Computed values

[r2SCAN+rVV10] clean monoclinic HfO2(001) slab, surface Hf atom (bonded to 4 O, and to 2 Cl of the adsorbate; 0.8 Å below the adsorbate-free surface's top heavy atom) beside intact adsorbed HfCl4, 0.95 nm⁻² coverage (remark: the surface is metastable, as it has a lower form; partly dissociated, with a bond stretched by over 18%; a bond of the surface opens): shortest Hf–O bond length = 1.91 Å, d_max(Hf–O) = 2.17 Å, shortest Hf(surface)–Cl(adsorbate) bond length = 2.62 Å, longest Hf–Cl bond length to the adsorbate = 2.80 Å